DFT results

RbAu4Tl6 (P-6m2, #187) was studied in PET-OMat-S (machine-learned potential) (remark: without LO-TO splitting), where its highest-frequency Γ mode without LO–TO splitting equals 88 cm-1. An ultrathin sheet of Mo3WTe8 was studied in revPBE, where its electronic DOS in a window of about ±0.2 eV centered on the Fermi energy equals 0.196 states/eV per atom. ZrSi2O6 (C222, #21) (at a pressure of 12 GPa) was studied in DFT (PBE), where its electron effective mass m* equals 0.77 m₀. La2CrNiO6 (R-3) was studied in PBEsol+U, where its electronic DOS in a window of about ±0.2 eV centered on the Fermi energy equals 0.497 states/eV per atom, its spin polarization around the Fermi energy equals 100 % and its maximum site-projected spin moment equals 2.322 μB. La2ScAlO6 (R-3, #148) was studied in DFT (PBEsol) (remark: doubtful), where its m_h* (harmonic average over directions) equals 0.999 m₀. ZnAl2O4 spinel (Fd-3m, #227) (+3% equibiaxial strain in (001), other strain components zero) was studied in DFT (PBE), where its calculated E_g equals 3.40 eV. Hf2ZrTiO8 (P-42m, #111) was studied in DFT (LDA), where its lowest Γ-point phonon frequency excluding acoustic modes (imaginary reported as negative) equals 109.9 cm-1, its average ε_∞ equals 5.670, its n_∞ (orientational average) equals 2.381 and its extraordinary minus ordinary refractive index equals -0.002. Cd2Mg2S3Te (P3m1, #156) was studied in PET-OMat-S (machine-learned potential), where its volume per atom equals 27.0 Å^3/atom. Within HSE06@PBE, Pt3ZnO6 (Cmmm, #65) (uniaxial strain ∥ [100]: +1.5%) is found to have a calculated E_g of 1.16 eV. wurtzite CdS ((0001) plane strained biaxially by -1.2%) was studied in DFT (PBEsol), where its energy difference ΔE with respect to the unstrained lattice equals 2.442 meV atom⁻¹ and its average in-plane stress (tensile positive) equals -1.175 GPa. In2GaAlO6 (R3, #146) ((0001) plane strained biaxially by -4.5%) was studied in DFT (PBEsol), where its electron effective mass m* equals 0.26 m₀. LaPt2Si2 (I4/mmm, #139) was studied in DFT (PBEsol), where its ρ equals 10.86 g/cm³, its average nearest-neighbour interatomic distance equals 2.610 angstrom, its lattice parameter a equals 4.238 angstrom, its c equals 9.969 angstrom and its average of the 16 shortest interatomic distances from the La site equals 3.253 angstrom.